First-principles data

Compound  System  Method  B–Si nearest-neighbour bond length for charge -1 [Å]  Distance of the B atom from the lattice site, charge -1 [Å]  B–Si nearest-neighbour bond length for charge -2 [Å]  Distance of the B atom from the lattice site, charge -2 [Å]
sinoite (N2OSi2)  B_N defect  DD-RSH-CAM  1.85  0.36  1.82  0.55